{"compound": "B_i point defect near the SiO₂-on-Si₃N₄ interface", "system": "1.1 Å into the amorphous Si3N4 from interface 2, bonded to 1 N + 2 O at charge +3, bonded to 1 N + 1 O + 1 Si at charge -1", "method": "TASK", "remark": "one site in one model; includes a wider rearrangement of the stack; not converged with the cell's size; the same calculation in HSE06 missed its lab check", "Et − Ev (+1/-1), a-Si₃N₄ [eV]": 1.49}